Calculations on ordered Cd0.75Hg0.25Te (R3m, no. 160) (+2.25% axial strain along [1-100] at fixed cross-section) with PBEsol (remark: doubtful: differences from other cells or methods may come from unequal k-meshes, smearings or other settings; without LO-TO splitting) yield a highest zone-center phonon of 150 cm-1.
With evGW0@r2SCAN, we obtain for KRbAl2S4 (Pm, no. 6) a calculated band gap of 5.43 eV.
Calculations on Ti2SnSSe5 (P3m1, no. 156) with rVV10 (remark: without LO-TO splitting) yield a highest zone-center phonon of 296 cm-1.
With HSE06, we obtain for Fe7Al2 (P-3m1, no. 164) (+3.6% equibiaxial strain in (0001), other strain components zero) a calculated band gap of 0.00 eV.
Calculations on Ba2LaNbO6 (I4/m, no. 87) (+1.6% axial strain along [100] at fixed cross-section) with r2SCAN yield a lowest optical phonon at the zone centre (negative if imaginary) of -62.44 cm⁻¹.
Calculations on antiperovskite Y3AlC with PET-OMAD-S (machine-learned potential) yield a bulk modulus of 79 GPa.
With PBEsol, we obtain for In5AlAs2Sb4 (P3m1, no. 156) (biaxial ε∥ = +2%, (0001) plane) (remark: without LO-TO splitting) a highest zone-center phonon of 332 cm-1.
With PBEsol, we obtain for FrCsAgInCl6 (F-43m, no. 216) a birefringence (extraordinary less ordinary index) of 0.000.
With OFR2, we obtain for LaPtGe2As (I4mm) a density of states within about 0.2 eV of the Fermi level of 0.314 states/eV per atom.
Calculations on Li2ZnPbO4 (I-42m, no. 121) (at the lattice parameters of Li2CdPbO4) with TASK yield a calculated band gap of 1.44 eV.
With Tersoff (force field), we obtain for GeSi2 (I41/amd) (+0.8% biaxial strain in the (001) plane) a volume of 21.0 Å³/atom.
Calculations on AuAlF6 (R-3, no. 148) with PBEsol+SOC (remark: doubtful: a missing or small moment may come from starting with too little spin, or none) yield a density of states within about 0.2 eV of the Fermi level of 1.283 states/eV per atom.